Computed values

DFT-r2SCAN predicts that CdHgS₂ in C2 (under biaxial strain of +1.2% in the (010) plane) (remark: doubtful: two programs disagree under PBEsol) has a shortest distance from S to its first shell of neighbours of 2.408 Å.